Ca4Ag16Bi3Sb (space group P-43m) by DFT (r2SCAN) → mixing enthalpy with respect to F-43m CaAg4Bi and F-43m CaAg4Sb -0.993 meV atom⁻¹